* RbAgCl2 (rubidium silver chloride) (P4/mmm, No. 123): PET-OMAD-S (machine-learned potential) (remark: doubtful: the cell and its end members may not have kept one structure) enthalpy of mixing ΔH_mix from the Fm-3m end members RbCl and AgCl 164.6 meV/atom